Simulation summary

formula, space group, method, result
InGaAl2O6, Cm, PBE, mean distance from Al to its 4 nearest neighbours 1.878 Å
monoclinic GaAlInN3, Cc, PBEsol, mean distance from Al to its 4 nearest neighbours 1.895 Å; mean distance from Ga to its 4 nearest neighbours 1.953 Å